Computed values

[r2SCAN+rVV10] cesium rubidium chloride (CsRbCl6) in P2/m: formation energy = -1.31 eV/atom